Sb solute atom at the Σ3 (111) symmetric tilt grain boundary about [1-10] in fcc Cu (solute on the Cu site 2.1 Å away from the interface plane, boundary area of 0.66 nm² per solute atom) was studied in r²SCAN (remark: this method missed its lab check), where its E_seg relative to a substitutional site in bulk Cu (negative if bound) equals 0.02 eV.